Computed values

SiO2(101) (α-cristobalite, single SiOH: 4.9 nm⁻²), C atom (in C9H21O3Ti; bonded to H, O and 2 C; one of 3 alike) of the adsorbed product of the step O-SiMe3* + Ti(OiPr)4 → O-Ti(OiPr)3* + SiMe3(OiPr) (earlier: SiMe3(NMe2) binds at O-H and loses NMe2 as HNMe2), adsorbed at an areal density of 0.61/nm²
functional: r²SCAN+rVV10
remark: the product may have lower forms
bond length C-H: 1.10 Å
bond length C-O: 1.44 Å
bond length C-C: 1.52 Å
height above the adsorbate-free surface's top heavy atom: 2.5 Å